Simulation summary

Task: estimate the r2SCAN result for cubic K2LiAlF6 (space group Fm-3m).
Answer: bulk modulus B_0 57 GPa

Task: estimate the PBE result for RuBi4Br2 (space group I4/m).
Answer: net magnetic moment μ 0.00 μB/atom

Q: What does r2SCAN+U give for Mn2SeO6 (space group P312)?
A: The volume per atom is 10.5 A^3/atom.

Task: estimate the r2SCAN+rVV10 result for Cs2RbCaCl5 (space group Pmc21).
Answer: crystallographic density D_x 2.89 g/cc, energy relative to competing phases 34 meV atom⁻¹ and cohesion energy 3.73 eV/atom

Q: What does HSE06 give for CaW2O7 (space group R-3m)?
A: The volume per atom is 25.1 A^3/atom.

Q: What does r2SCAN give for Hg2SnF6 (space group C2/m)?
A: The theoretical electronic band gap is 3.22 eV.

Q: What does r2SCAN give for Cs2NiAs2 (space group Cmcm)?
A: The E_form is -0.52 eV/atom.

Task: estimate the r2SCAN+U+rVV10 result for WMoCl6 (space group P2/c).
Answer: E_form -1.20 eV/atom